Computed values

We ran optB88-vdW on a neutral tungsten-site vacancy in W2Ta in I4/mmm (27 atoms per supercell) and found that its density of states within about 0.4 eV of the Fermi level is 0.538 states/eV per atom.
We ran r2SCAN+rVV10 on Mo2P in I4/mcm and found that its density of states within about 0.4 eV of the Fermi level is 0.676 states/eV per atom.
When a neutral Co vacancy in Co3Ni in P63/mmc (24-atom cell) is calculated with vdW-DF2, the density of states within about 0.4 eV of the Fermi level is 1.021 states/eV per atom, the spin polarisation near the Fermi level is -53.45 %, the net spin moment of the cell is 30.34 μB and the largest spin moment on one atom is 1.636 μB.
When PtAu5Cu6 in Immm is calculated with DFT (r2SCAN), the density of states within about 0.4 eV of the Fermi level is 0.254 states/eV per atom.
We ran DFT (r2SCAN) on a titanium-on-zirconium substitution in Fe8Nb3Zr in R3m (1/4 substitution) (remark: doubtful) and found that its density of states within about 0.4 eV of the Fermi level is 0.861 states/eV per atom, its spin polarisation near the Fermi level is 22.56 %, its net spin moment of the cell is 66.52 μB and its largest spin moment on one atom is 2.571 μB.
We ran DFT-PBEsol on TiInTl2Cl6 in R-3 and found that its density of states within about 0.4 eV of the Fermi level is 0.409 states/eV per atom, its spin polarisation near the Fermi level is 95.83 % and its largest spin moment on one atom is 0.823 μB.
We ran hybrid DFT (HSE06) on a silver-on-iridium substitution (site 3 of 3) in Ir3Ru3W2 in Pm (1/12 substitution) and found that its density of states within about 0.4 eV of the Fermi level is 0.312 states/eV per atom.
We ran r2SCAN+D3(BJ) on a neutral tantalum-on-platinum antisite defect in Pt2Sn2TaSe10 in P-3m1 (45 atoms per supercell) and found that its density of states within about 0.4 eV of the Fermi level is 0.249 states/eV per atom.
When Ti5O2 in C2/c is calculated with r2SCAN+rVV10, the density of states within about 0.4 eV of the Fermi level is 0.599 states/eV per atom.
We ran hybrid DFT (HSE06) on a neutral germanium-site vacancy (site 2 of 7) in Ge7Si4C in Cm (36 atoms per supercell) and found that its density of states within about 0.4 eV of the Fermi level is 0.100 states/eV per atom.
When an oxygen-on-fluorine substitution in TiHfF6 in Fm-3m (dopant: O, 16.7%) is calculated with DFT (r2SCAN), the density of states within about 0.4 eV of the Fermi level is 0.046 states/eV per atom, the spin polarisation near the Fermi level is 99.62 %, the net spin moment of the cell is 1 μB and the largest spin moment on one atom is 0.729 μB.
We ran DFT-PBEsol on neutral neon in an interstitial position in In2Mg6N in P4/mmm (36 atoms per supercell) and found that its density of states within about 0.4 eV of the Fermi level is 0.326 states/eV per atom.
When Cr3Ta4 in Cmmm is calculated with AM05, the density of states within about 0.4 eV of the Fermi level is 0.865 states/eV per atom.
When a neutral Cr-on-Zn antisite in CrCo2Zn2 in I4/mmm (25-atom cell) is calculated with BEEF-vdW, the density of states within about 0.4 eV of the Fermi level is 0.855 states/eV per atom, the spin polarisation near the Fermi level is 6.10 %, the net spin moment of the cell is 3.159 μB and the largest spin moment on one atom is 2.724 μB.
When Ga2TiHf in P4/mmm is calculated with r2SCAN+SOC, the density of states within about 0.4 eV of the Fermi level is 0.617 states/eV per atom.
When B20 AlPd is calculated with optB88-vdW, the density of states within about 0.4 eV of the Fermi level is 0.273 states/eV per atom.